Computed values

1. rock salt gallium monotelluride, -0.75% uniaxial strain along [001]: hybrid DFT (HSE06) N(E) within ~0.2 eV of E_F 0.391 states/eV per atom, average band velocity magnitude at E_F 11.50 10⁵ m/s, strain-induced change in total energy -0.231 meV atom⁻¹, uniaxial tensile stress (negative in compression) 0.204 GPa
2. In7Te in Fm-3m, +0.8% uniaxial strain along [111]: HSE12s+SOC (remark: doubtful) N(E) within ~0.2 eV of E_F 0.406 states/eV per atom
3. CdO (cadmium monoxide) in Fm3̄m, No. 225, -1.6% biaxial strain in the (001) plane: WC N(E) within ~0.2 eV of E_F 0.157 states/eV per atom, average band velocity magnitude at E_F 2.372 10⁵ m/s
4. V2Cu in Fmmm, +2.4% biaxial strain in the (001) plane, other dimensions held: WC (remark: doubtful: the k-mesh, or the interpolation on it, may be too coarse) N(E) within ~0.2 eV of E_F 0.872 states/eV per atom
5. Ge1 Mn3 in P6₃/mmc, No. 194: SOGGA N(E) within ~0.2 eV of E_F 1.250 states/eV per atom, electron spin polarization in an energy window around E_F 51.63 %, highest spin magnetic moment among all atomic sites 1.469 μB [experiment: ordered moment = 2.4 μB (D0_19, for Mn, 77 K, composition Mn3.4Ge)]
6. V1 W3 in Immm, No. 71, -2.4% biaxial strain in the (010) plane: DFT (r2SCAN) N(E) within ~0.2 eV of E_F 0.387 states/eV per atom, average band velocity magnitude at E_F 7.292 10⁵ m/s, strain-induced change in total energy 28.11 meV atom⁻¹, direction-averaged in-plane stress σ_ip (positive for tension) -12.37 GPa
7. GeC (germanium carbide) in P6̄m2, No. 187: DFT (r2SCAN) N(E) within ~0.2 eV of E_F 0.344 states/eV per atom, average band velocity magnitude at E_F 10.37 10⁵ m/s, relative energy vs. the R3m polymorph 1335 meV atom⁻¹
8. PtCuPTe2 in Cmc21: hybrid DFT (HSE06) N(E) within ~0.2 eV of E_F 0.117 states/eV per atom
9. GaBiSe2Te in P3m1, +0.8% biaxial strain in the (0001) plane: DFT (LDA) N(E) within ~0.2 eV of E_F 0.108 states/eV per atom, strain-induced change in total energy 0.903 meV atom⁻¹, direction-averaged in-plane stress σ_ip (positive for tension) 0.753 GPa
10. Al1 Cu1 Rh2 in P2/m, No. 10: DFT (PBEsol) N(E) within ~0.2 eV of E_F 0.607 states/eV per atom
11. Fe4PtPdNi2 in Cmmm: hybrid DFT (HSE06) N(E) within ~0.2 eV of E_F 0.432 states/eV per atom, electron spin polarization in an energy window around E_F -55.17 %, highest spin magnetic moment among all atomic sites 3.321 μB
12. Lu2 Si2 Zn1 in Immm, No. 71: DFT (r2SCAN) N(E) within ~0.2 eV of E_F 0.543 states/eV per atom
13. Mo3 Ru1 in P2₁/m, No. 11, at 3 GPa: rev-vdW-DF2 N(E) within ~0.2 eV of E_F 0.943 states/eV per atom
14. Al1 Cr4 Mo1 in F4̄3m, No. 216, -0.75% uniaxial strain along [110]: SCAN N(E) within ~0.2 eV of E_F 0.539 states/eV per atom
15. C1 Hf6 N2 in P3̄1m, No. 162, -1% biaxial strain in the (10-10) plane: r²SCAN-L N(E) within ~0.2 eV of E_F 0.805 states/eV per atom
16. TiSnN2H2 in P4mm: hybrid DFT (HSE06) N(E) within ~0.2 eV of E_F 0.111 states/eV per atom
17. Fe9 Ge1 in C2/m, No. 12, +2.4% uniaxial strain along [001], other dimensions held: DFT (PBEsol) (remark: doubtful) N(E) within ~0.2 eV of E_F 0.787 states/eV per atom
18. LuPd5Al2 in I4/mmm: MVS N(E) within ~0.2 eV of E_F 0.257 states/eV per atom
19. Fe1 In1 Mn6 O2 in Fm3̄m, No. 225, -1.2% biaxial strain in the (001) plane: DFT (r2SCAN) N(E) within ~0.2 eV of E_F 0.508 states/eV per atom, electron spin polarization in an energy window around E_F -39.76 %, highest spin magnetic moment among all atomic sites 3.725 μB, strain-induced change in total energy 1.664 meV atom⁻¹, direction-averaged in-plane stress σ_ip (positive for tension) -1.380 GPa
20. Bi1 Sb3 Y4 in Cmmm, No. 65: DFT (r2SCAN) N(E) within ~0.2 eV of E_F 0.111 states/eV per atom
21. Al1 Ca2 Si3 Zn4 in C222, No. 21: SG4 (remark: doubtful) N(E) within ~0.2 eV of E_F 0.215 states/eV per atom
22. Ag1 Ni2 Pt4 in Imm2, No. 44: DFT (PBEsol) N(E) within ~0.2 eV of E_F 1.485 states/eV per atom, electron spin polarization in an energy window around E_F -36.60 %, highest spin magnetic moment among all atomic sites 0.705 μB
23. δ-U₂Ti: optB88-vdW N(E) within ~0.2 eV of E_F 1.532 states/eV per atom, average band velocity magnitude at E_F 2.129 10⁵ m/s
24. Ag7 Pt1 in Fm3̄m, No. 225: vdW-DF-cx N(E) within ~0.2 eV of E_F 0.231 states/eV per atom